Computed values

A Ga atom (in CH3Ga; bonded to C, and to 3 O of the surface) of the adsorbed product of the step O-H* + O-GaMe2* → (O)2GaMe* + CH4 (earlier: GaMe3 binds at O-H and loses Me as CH4) on a-InGaZnO$_{4}$ with OH coverage of 6.9 nm⁻² (coverage 0.86 per nm²) was studied in r²SCAN+rVV10 (remark: one small patch, and a learned potential made the glass; the surface is metastable, as it has a lower form; the product may have lower forms), where its bond length Ga-C equals 1.93 Å, its shortest bond length Ga-O (to the surface) equals 1.84 Å, its longest bond length Ga-O (to the surface) equals 2.06 Å and its height above the adsorbate-free surface's top heavy atom equals 0.8 Å.
A Ga atom (bonded to 3 C, and to O of the surface) of intact adsorbed GaEt3 on (111) surface of iridium with 25% of its fcc hollows occupied by oxygen in a 2×2 superstructure (coverage 0.98 per nm²) was studied in r²SCAN+rVV10 (remark: at best metastable, as a reacted form is lower), where its bond length Ga-C equals 2.00 Å, its bond length Ga-O (to the surface) equals 2.05 Å and its height above the adsorbate-free surface's top heavy atom equals 2.1 Å.
Within r²SCAN+rVV10, a Ga atom (in C4H10Ga; bonded to 2 C, and to Co and Si of the surface) of reacted GaEt3 (split into C4H10Ga (on Co and Si) and C2H5 (on Si)) on pristine CoSi$_{2}$(111) terminated by a complete Si–Co–Si triple layer (coverage 0.91 per nm²) (remark: other products may be lower) is found to have a bond length Ga-C of 1.99 Å, a bond length Ga-Co (to the surface) of 2.52 Å, a bond length Ga-Si (to the surface) of 2.71 Å and a height above the adsorbate-free surface's top heavy atom of 1.9 Å.
A Ga atom (bonded to 3 C) of gaseous trimethylgallium (GaMe3) (isolated molecule) was studied in r²SCAN+rVV10, where its bond length Ga-C equals 1.96 Å.
Within r²SCAN+rVV10, a Ga atom (in C2H5Ga; bonded to C, and to 3 Rh of the surface) of reacted GaEt3 (split into C2H5Ga (on Rh) and 2 × C2H5 (on Rh)) on bare Rh(111) (coverage 1.01 per nm²) (remark: other products may be lower) is found to have a bond length Ga-C of 1.97 Å, a shortest bond length Ga-Rh (to the surface) of 2.41 Å, a longest bond length Ga-Rh (to the surface) of 2.60 Å and a height above the adsorbate-free surface's top heavy atom of 1.9 Å.
Within r²SCAN+rVV10, a Ga atom (bonded to 3 C) of gaseous triisopropylgallium (Ga(iPr)3) (isolated molecule) is found to have a bond length Ga-C of 1.99 Å.
Within r²SCAN+rVV10, a Ga atom (in C2H6Ga; bonded to 2 C, and to Cl of the surface) of reacted GaMe3 (split into C2H6ClGa (with Cl from the slab, with no bond to the surface) and CH3 (on Si)) on Cl/Si(100)-(2×1) (1 ML, one Cl per dimer atom) (coverage 0.85 per nm²) (remark: other products may be lower) is found to have a bond length Ga-C of 1.94 Å, a bond length Ga-Cl (to the surface) of 2.18 Å and a height above the adsorbate-free surface's top heavy atom of 2.8 Å.